r2SCAN predicts that (Y, W) co-doped monoclinic ZrO$_{2}$ (P21/c) with 6.25% Y and 3.12% W on the cation sites (0 GPa, Zr$_{29}$Y$_{2}$WO$_{64}$ quasirandom supercell, single configuration) (remark: not checked against measurements) has a minimum pseudocubic lattice parameter of 5.164 angstrom, a second-longest pseudocubic lattice parameter of 5.233 angstrom and a longest pseudocubic lattice parameter of 5.342 angstrom.

rev-vdW-DF2 predicts that the reaction Ni(tmeda)Cl2* → NiCl2* + tmeda* on Al/Ni-terminated NiAl(110) precovered with 11.0 H per nm² (1.64 nm² cell, tmeda: tetramethylethylenediamine) (remark: this method missed its lab check on clean surfaces' barriers; the clean surface's value is doubtful; only an estimate, as no saddle converged; it binds differently on the clean surface) has a transition-state destabilisation relative to the clean surface, both energies referenced to the gas (positive = less stable) of 0.03 eV.

optB88-vdW//rev-vdW-DF2 predicts that F transfer to the surface (RuF4* → RuF3* + F*) on the Al-terminated RuAl(100) slab with a preadsorbed C layer of 7.4 atoms nm⁻² (1.07 nm² cell) (remark: the same calculation in rev-vdW-DF2 missed its lab check on clean surfaces' barriers; the surface itself rearranges; the layer rearranges into a lower form than its reference; the layer has a lower arrangement that the search missed; counts from the reactant's rearranged layer; the search may have missed a lower arrangement of the layer; further bonds break past the saddle) has an E$_{TS}$ − E$_{IS}$, with the adsorbed reactant as initial state of 0.33 eV.

HSE06 predicts that V_P near the interface of HfO$_{2}$ with the In-terminated (001) face of InP (2.0 Å into the InP from interface 2, the lower cation-terminated (001) face of InP against HfO2, at a site bonded to 4 In) (remark: one site in one model; includes a wider rearrangement of the stack; this method missed its lab check; includes rebonding) has a vertical transition level relative to the valence band maximum of InP, q = +1 → 0 of 1.74 eV, a relaxation energy after the vertical transition from charge +1 to 0 of 0.58 eV, a vertical transition level relative to the valence band maximum of InP, q = 0 → +1 of 0.55 eV, a relaxation energy after the vertical transition from charge 0 to +1 of 0.60 eV and a configuration coordinate displacement ΔQ for the +1/0 transition of 12.7 amu^½ Å.

binary-encounter-Bethe (BEB) theory on G0W0 levels//ωB97X-D3(BJ) predicts that gaseous AsCl2Br (name: bromodichloroarsine) (remark: this method missed its lab check) has a total electron ionization (EI) cross-section maximum of 14.8 Å².

r2SCAN+rVV10 gives a freestanding (110)-oriented film of TiO$_{2}$ in the α-PbO$_{2}$ structure (Pbcn, 4 cation layers thick) (3 adsorbed H$_{2}$O per face per 35 Å² surface unit cell, indices based on a 4.5 × 5.5 × 4.9 Å unit cell) (remark: not checked against measurements) a surface stress along the 4.88 Å cell edge (tensile positive) of -0.34 N/m, a tension-positive surface stress at right angles to the cell's 4.88 Å side of -0.04 N/m and an abs. shear surface stress (along the 4.88 Å cell axis) of 0.07 N/m.

optB88-vdW//rev-vdW-DF2 gives SiHCl$_{3}$* scission to SiHCl$_{2}$* + Cl* over Ni-terminated δ-phase Ni$_{2}$Si (100) (lattice axes b < a < c) carrying 2.9 preadsorbed PF$_{3}$ per nm² (slab cell with a surface area of 1.05 nm²) (remark: the same calculation in rev-vdW-DF2 missed its lab check on clean surfaces' barriers; the layer rearranges into a higher form than its reference, and a lower one may exist; an adsorbed state may be short-lived; it may split as it lands) an E$_{TS}$ − E$_{IS}$, with the adsorbed reactant as initial state of 0.44 eV.

r2SCAN+rVV10 predicts that the band of the antisymmetric Mo-Cl stretch of Cl bonded to Mo (the lower in wavenumber of 2 such; one mode per cell) at the reacting site before the step O-MoCl4* + AlMe3 → O-MoMeCl3* + AlMe2Cl (earlier: MoCl5 binds at O-H and loses Cl as HCl) on α-cristobalite SiO2(101) with 4.9 single silanols per nm² (1.6 nm² cell) (remark: not checked against measurements; less sure, as it couples to atoms that were held) has an IR intensity per cell with the field normal to the surface of 6.4 km/mol.

r2SCAN on HSE06 geometries gives the gallium–nitrogen complex (Ga$_{\mathrm{Hf}}$–N$_{\mathrm{O}}$) in hafnium zirconium oxide (HfZrO$_{4}$) [Pc] (polar orthorhombic polymorph, (001) planes occupied alternately by hafnium and zirconium, net charge +1, electron spin 1/2, at the oxygen position averaging 2.11 Å from 2 Hf and 1 Zr, symmetry close to C1) a total net spin on gallium atoms of -0.01 electrons, a total net spin on hafnium atoms of 0.01 electrons, a total net spin on nitrogen atoms of 0.78 electrons, a total net spin on oxygen atoms of 0.21 electrons and a total net spin on zirconium atoms of 0.00 electrons.

optB88-vdW//rev-vdW-DF2 gives the adsorbate reaction SiCH3* + H* ⟶ CH4* + Si* on the (111) surface of platinum (remark: not checked against measurements) a reaction energy with each species adsorbed separately of 0.68 eV.

r2SCAN gives an O atom (bonded to 4 In; 3.26 Å from the defect) at an O vacancy holding two H (charge 0; as two H on metals; the missing O was bonded to 4 In; nearest metals In at 2.2 Å, In at 2.2 Å, In at 2.3 Å, In at 2.4 Å and Ga at 3.7 Å) in amorphous In-Ga oxide (In:Ga = 2:1) (remark: such values missed their lab check; a learned potential made the glass) a nuclear quadrupole coupling constant C_Q of ¹⁷O of 2.11 MHz and a η (EFG) of 0.64.

LAK on r2SCAN geometries gives an O atom (bonded to 1 In and 2 Ga; 3.56 Å from the defect) (the higher in coupling of 2 such) at an O vacancy holding one H (charge +1; as H on metal; the missing O was bonded to 3 Ga; nearest metals Ga at 1.8 Å, Ga at 1.9 Å, Ga at 2.2 Å, Ga at 3.6 Å and Ga at 3.8 Å) in a-InGaO (In:Ga = 1:5) (remark: such values missed their lab check; a learned potential made the glass) a nuclear quadrupole coupling constant C_Q of ¹⁷O of 5.10 MHz.

r2SCAN+rVV10 gives an interstitial sodium atom (Na$_{\mathrm{i}}$) in cubic Al$_{4}$Sb$_{3}$As [P$\bar{4}$3m] (ordered alloy) a Bader charge of the Na atom in charge state +1 of 0.79 e.

LAK on r2SCAN geometries predicts that an H atom (neighbours In at 1.76 Å (which has 4 O); nearest O at 2.73 and 2.87 Å) at an O vacancy holding one H (charge -1; as H on metal; the missing O was bonded to 1 In, 1 Ga and 2 Zn; nearest metals Ga at 1.7 Å, Zn at 1.9 Å, Zn at 1.9 Å, In at 2.6 Å and Ga at 3.2 Å) in amorphous In-Ga-Zn oxide (In:Ga:Zn = 4:2:3) (remark: such values missed their lab check, which had only other elements; a learned potential made the glass; metals trap two of the electrons, and in HSE06 such forms are almost never as stable as charge +1) has a ²H QCC (C_Q) of 0.061 MHz and a η (EFG) of 0.13.

DD-PBE0 on HSE06 geometries gives an interstitial silver atom (Ag$_{\mathrm{i}}$) in wurtzite GaN (charge +2, spin 1/2, about Cs symmetry, nucleus: Ga with 4 N at 1.94 to 1.96 Å, 2.68 Å from the atom with the most spin) a ⁶⁹Ga quadrupole coupling constant of -3.07 MHz and an atomic spin population (Voronoi partitioning) of -0.003 electrons.

r2SCAN ΔSCF on HSE06 geometries gives a Si atom (bonded to 3 N at 1.70 to 1.74 Å and 1 Br at 2.20 Å; bonded to the added Br; 2.0 Å into the amorphous Si3N4 from the interface) at a Si dangling bond (backed by three N) with added Br (charge 0; 2.6 Å into the amorphous Si3N4 from the interface) in a stack of SiO$_{2}$-covered Si$_{3}$N$_{4}$ (remark: atoms' shifts narrowly missed their lab check; one small model of the interface; the frozen core made Si's shifts 12% too large in test molecules) a Si 2p BE shift vs. the same atom without the defect of 0.62 eV.

PBEsol on rescaled r2SCAN geometries gives a free-standing 0.71 nm thick (001) film of Os2Al3 [I4/mmm] (5 atomic layers, both faces Al-terminated and cut 1.26 Å above the next Os layer, 300 K, current along [010]) (remark: not checked against measurements) a G$_{ball}$/W of 4.59 G₀/nm, a specific ballistic conductance G$_{b}$/A of 0.502 ×10¹⁵ S/m², an area-normalized ballistic conductance relative to bulk of 0.900 and a conductivity normalised by its bulk value at the same constant τ of 1.00.

r2SCAN predicts that C2/m β-Ga$_{2}$O$_{3}$ with 1.11% S substitution on the O sublattice (6.3×10²⁰ dopants/cm³) (neutral dopants in periodic images, 3 Ga neighbours, 1 tetrahedral, cell of undoped host at r2SCAN, no SOC) (remark: not checked against measurements) has a calculated average in-gap impurity band energy relative to the VBM of 0.33 eV, a calculated minimum energy E$_{min}$ of the impurity-derived gap states (vs. VBM) of 0.20 eV, a calculated upper limit of the impurity-induced band of gap states above the valence band maximum (VBM) of 0.46 eV, an occupancy of the in-gap impurity band of 100 %, a S character of the in-gap impurity band of 30 % and a fraction of the in-gap impurity band localized on the nearest neighbors of S of 6 %.

PBEsol ΔSCF on r2SCAN+rVV10 geometries gives a surface O atom (bonded to 2 Al, and to Co of the adsorbate; accepting an H bond from O; 0.1 Å below the adsorbate-free surface's top heavy atom) beside the adsorbed product of the step O-H* + CoCp(CO)2 → O-Co(CO)2* + CpH on hydroxylated alpha-phase Al$_{2}$O$_{3}$ (0001) with 15.3 × 10¹⁴ bridging OH groups per cm² (surface coverage 0.73 nm⁻²) (remark: its lab check passed, but had no case like this; the product may have lower forms) an E$_{B}$(O 1s) (adsorbate-free surface E$_{vac}$ = 0, calibrated to one experimental line) of 533.89 eV and an O 1s chemical shift referenced to the substrate's own O 1s line of -0.45 eV.

r2SCAN predicts that an additional magnesium atom in the amorphous SnO$_{2}$ matrix (charge q = +2, average of all cells) (remark: a learned potential made the glass) has a Bader atomic charge of Mg at the migration starting point of 1.76 e, a M$_{tot}$ at the migration IS of 0.0 μ_B, a NN distance of Mg (initial state, IS, of the migration path) of 1.95 angstrom and a strain energy of the amorphous host at the initial state of the hop of 2.10 eV.

r2SCAN molecular dynamics gives the recoil ejection of H from the surface of initially bare Si(100), with buckled dimers (p(2×2)), then modified (added HBr: 6.8 per nm²) (kick along the outward normal to the H atom, which has 1 H-Si bond to the surface and lies 1.61 Å below the highest atom, 1.18 nm² cell at 0 K) (remark: this method missed its lab check on differences between elements' cohesive energies; from the kinematics of one elastic head-on hit from behind, so not a sputtering threshold) a minimum incident He ion energy to reach the recoil threshold of 6.15 eV, a minimum incident Ne ion energy to reach the recoil threshold of 21.8 eV, a minimum incident Ar ion energy to reach the recoil threshold of 41.1 eV, a minimum incident Kr ion energy to reach the recoil threshold of 84.1 eV, a minimum incident Xe ion energy to reach the recoil threshold of 131 eV and a lowest primary electron energy able to impart the threshold recoil of 1.81 keV.

r2SCAN gives an additional phosphorus atom in the amorphous Zr$_{41}$Si$_{11}$N$_{48}$ matrix (initial guess: largest voids, structure relaxed, mean across sites) (remark: this method missed its lab check; a learned potential made the glass; single hops understate the barrier to diffusion) a single-hop diffusion barrier, easiest hop of 0.95 eV and a saddle-point energy of the lowest-barrier hop relative to bulk P of 0.57 eV.

HISS predicts that an interstitial hydrogen atom (H$_{\mathrm{i}}$) in cubic BN (M$_{tot}$ = 0 μ_B at q = +1, M$_{tot}$ = 1 μ_B at q = 0) (remark: this method missed its lab check) has a (0/+) thermodynamic transition level above the valence band edge of 4.45 eV and a donor ionization energy (0/+) of 2.20 eV.

BEEF-vdW on rev-vdW-DF2 geometries predicts that an ordered monolayer of the phosphonic acid C18H39O3P (R-PO(OH)2 → RPO3* + H2, R = octadecyl) on bare Ni(111) surface (remark: this kind of calculation missed its lab check) has a most stable coverage by energy per molecule (among 3.21, 3.85 and 4.81) of 3.21 molecules/nm².

optB86b-vdW on r2SCAN geometries predicts that vacancy-mediated cadmium diffusion in hexagonal tantalum boride (TaB$_{2}$) [P6/mmm] (replacing tantalum, with a tantalum-site vacancy as its partner) (remark: not checked against measurements; a structure wasn't relaxed in its final electronic state) has a solute–vacancy binding energy (positive = attractive) of 0.04 eV.

RPBE on r2SCAN geometries gives a neutral silicon vacancy (V$_{\mathrm{Si}}$) in orthorhombic iridium silicide (IrSi) [Pnma] (remark: not checked against measurements) an E$_{form}$ vs. elemental bulk Si of 3.24 eV.

HISS predicts that a Si dangling bond (backed by two Si and one O) with added SH near the interface of La-doped HfO2/SiO2 on Si(001) (at a depth of 0.4 Å in Si, measured from interface 4 between its lower (001) face and SiO$_{2}$) (remark: one site in one model; the site was built around H, so may be tight; a lower structure may be missing; its depth differs with its charge; not checked against measurements) has a passivation reaction energy (negative if exothermic) exchanging atoms with orthorhombic S8 and H2 molecules (Fermi level at mid-gap of Si) of -2.26 eV and an E(products) − E(reactants) for passivation by H$_{2}$S yielding 1/2 H$_{2}$, with ε$_{F}$ at silicon midgap of -1.77 eV.

r2SCAN-D4/SMD//B3LYP-D4 gives the aqueous cleavage of the Si-Si bond of Si(OH)-Si across the dimer of a nine-atom cage cut from Si(100) and capped with H (a cluster model of silicon) by F⁻ (1 M etchant, 3 more waters treated explicitly, associative channel) (remark: this method missed its lab check) a Gibbs free energy barrier at 25 °C (largest rise from the reactants or any preceding minimum) of 37.2 kJ/mol and a lg(k/s⁻¹) per bond from Eyring theory at 25 °C and c(etchant) = 1 mol/L of 6.3.

r2SCAN gives the carbon–silicon complex (C$_{\mathrm{As}}$–Si$_{\mathrm{Ga}}$) in ZB GaAs (q = 0) (remark: such values missed their lab check, which had only other elements; one k-point can split like atoms by about 0.3 eV) an average change in gallium 2p binding energy from its perfect-crystal value for 3 atoms 2.6 Å from the defect center (initial-state approximation) of 0.14 eV and an average change in gallium 2p binding energy from its perfect-crystal value for 3 atoms 5.1 Å from the defect center (initial-state approximation) of 0.19 eV.

optB88-vdW on rev-vdW-DF2 geometries predicts that an ordered monolayer of the carboxylic acid C11H5F17O2 (R-COOH → RCOO* + ½ H2, R = 1H,1H,2H,2H-perfluorodecyl) on bare Au(111) surface (1-molecule cell, 2.29 molecules/nm²) (remark: not checked against measurements; noisy by about 0.05 eV; without the herringbone reconstruction) has a surface work function prior to functionalisation of 5.50 eV.

r2SCAN predicts that tetragonal tungsten silicide (W$_{5}$Si$_{3}$) [I4/mcm] (W$_{5}$Si$_{3}$-type phase, under pure shear stress on (010) along [001]) has a strain normal to the shear plane at 21% shear strain of 1.5 %, a strain normal to the shear plane at 22.6% shear strain of 1.7 %, a strain normal to the shear plane at 24.5% shear strain of 2.0 % and a strain normal to the shear plane at 28% shear strain of 2.5 %.

rev-vdW-DF2 gives the reaction Ti(N(CH3)2)Cl2* → Ti(N(CH3)2)Cl* + Cl* on Si/Ti-terminated C54-TiSi2(131) (axes a < b < c) (remark: this method puts whole depositions too far uphill) a reaction energy with each species adsorbed separately of 0.01 eV.